According to HSE06, with r2SCAN's spin-orbit correction, Ge₃Se₁₀Zn₄ in I4̄2d (wavelength: 470, thickness: 500, diameter: 20, bias: 1.2, gap: HSE06, bands: semilocal) has a theoretical photodiode E_g of 1.62 eV.
At the HSE06, with r2SCAN's spin-orbit correction level, As₄Ga₂SiZn in I4̄2m (wavelength: 681, thickness: 600, diameter: 5, bias: 1.2, gap: HSE06, bands: hse06) shows a theoretical photodiode E_g of 1.61 eV.
According to HSE06, with r2SCAN's spin-orbit correction, CoAuO2 in P63/mmc has a theoretical photodiode E_g of 1.29 eV.
At the HSE06, with r2SCAN's spin-orbit correction level, Bi₁₂O₂₀Sn in I23 shows a theoretical photodiode E_g of 3.33 eV.
At the HSE06, without spin-orbit coupling level, BCuS₂ in Cc shows a theoretical photodiode E_g of 1.26 eV.
At the HSE06, without spin-orbit coupling level, B₃KSi in R3̄m (wavelength: 355, thickness: 2000, diameter: 50, bias: 3, gap: HSE06, bands: semilocal) shows a theoretical photodiode E_g of 3.21 eV.
According to HSE06, with r2SCAN's spin-orbit correction, Al₂As₃Tl in Cmc2₁ (wavelength: 630, thickness: 600, diameter: 10, bias: 0.5, gap: HSE06, bands: semilocal) has a theoretical photodiode E_g of 1.36 eV.
At the HSE06, with r2SCAN's spin-orbit correction level, AsKZn in P6̄m2 (wavelength: 630, thickness: 600, diameter: 10, bias: 0.5, gap: HSE06, bands: semilocal) shows a theoretical photodiode E_g of 1.04 eV.
According to HSE06, with r2SCAN's spin-orbit correction, CaN₂Sn in R3̄m (wavelength: 355, thickness: 2000, diameter: 50, bias: 3, gap: HSE06, bands: semilocal) has a theoretical photodiode E_g of 2.85 eV.
According to HSE06, with r2SCAN's spin-orbit correction, Bi₂O₇Sr₂ in Imma (wavelength: 430, thickness: 400, diameter: 20, bias: 0.8, gap: HSE06, bands: semilocal) has a theoretical photodiode E_g of 1.71 eV.
At the HSE06, with r2SCAN's spin-orbit correction level, IrPSe in Pca21 (wavelength: 430, thickness: 400, diameter: 20, bias: 0.8, gap: HSE06, bands: semilocal) shows a theoretical photodiode E_g of 2.02 eV.
At the HSE06, with r2SCAN's spin-orbit correction level, Bi₁₂GeO₂₀ in I4̄ (wavelength: 248, thickness: 2000, diameter: 50, bias: 3, gap: HSE06, bands: semilocal, permittivity: 40) (remark: with an input set by hand) shows a theoretical photodiode E_g of 3.29 eV.